Calculated properties

[DFT (r2SCAN)] intermetallic Al2La in Fd-3m, cubic, Cl_i defect: ΔV_rel, 192-site supercell = 32.0 Å3, minimum interatomic distance between the defect atom and Al = 2.26 angstrom, Bader charge on the Cl point-defect atom = -1.19 e
[optB88-vdW//rev-vdW-DF2] SiCl3I* → SiCl2I* + Cl* on the Si-terminated C54-TiSi2(111) surface (remark: not checked against measurements): Δ_rE for separately adsorbed species = -0.78 eV
[r2SCAN on HSE06 geometries] InGaZnO4 (indium gallium zinc oxide) in P2/m, monoclinic, Sb_Ga defect, Ga and Zn ordered in rows, charge +1, spin 1/2, about Cs symmetry, nucleus: Ga with 4 O at 1.87 to 1.91 Å, 3.28 Å from the atom with the most spin (remark: this charge is never the stable one; the isotropic part lacks core polarization; in a test radical the isotropic part was over 25% off the all-electron value): A_iso(⁶⁹Ga) = 54.6 MHz, Ga-69 dipolar hyperfine constant A_dip (A∥ = A_iso + 2A_dip) = 1.28 MHz
[r2SCAN molecular dynamics] clean (111) surface of platinum, one impact of a neutral 6.8 eV Xe atom, projectile launched 45° from the normal, aimed to miss one top-layer platinum atom by 0.89 Å and another by 1.11 Å, 0 K substrate (remark: one trajectory, not a mean): residual kinetic energy of the retained atoms when the run ends at 376 fs = 1.53 eV, net potential energy gained by the end of the 376 fs simulation = 1.23 eV, energy extracted by the damping forces emulating the rest of the solid over the whole 376 fs run = 0.66 eV
[r2SCAN+rVV10] hydroxylated MgO(111), with 13.1 bridging OH per nm², band of the bend of OH bonded to three Mg (the lower in wavenumber of 2 such; 2 modes per cell) at the reacting site after the step O-H* + HfCl4 → O-HfCl3* + HCl, 0.9 nm² surface cell (remark: such values missed their lab check in r2SCAN+rVV10; the product may have lower forms; less sure, as it couples to atoms that were held): lowest harmonic frequency in the band = 684 1/cm, maximum harmonic wavenumber among the band's modes = 692 1/cm
[rev-vdW-DF2//r2SCAN+rVV10] Ga(NMe2)3 adsorbed on bare bixbyite In2O3(111), adsorbed without dissociation, 0.56/nm² (remark: not checked against measurements; the gap nearly closes, so it's sensitive to the cell and method; counts from the monomer, though the vapour can be largely dimers): adsorption energy, defined as E(adsorbate/surface) − E(surface) − E(free adsorbate) = -2.95 eV
[ωB97X-D3(BJ)] gaseous TaCl5(PMe3)⁺, doublet, cation of: pentachloro(trimethylphosphine)tantalum: max. Hirshfeld spin on any one Cl atom = 0.12, Hirshfeld ρ_spin(PMe3) = 0.73
[rev-vdW-DF2 on r2SCAN+rVV10 geometries] one Sr atom on suspended single-layer 1H-MoS2 with a vacancy cluster of one Mo plus its six nearest-neighbour S atoms (remark: not checked against measurements; the empty opening is metastable; leaving the opening costs more): penetration barrier through the sheet from the landing site = 1.02 eV